First-principles data

- Sr2TaN3 (space group Cmc21, No. 36): r2SCAN powder SHG coefficient 5.16 pm/V, maximum SHG coefficient d for parallel pump and harmonic polarizations 11.1 pm/V, Miller coefficient 0.089 pm/V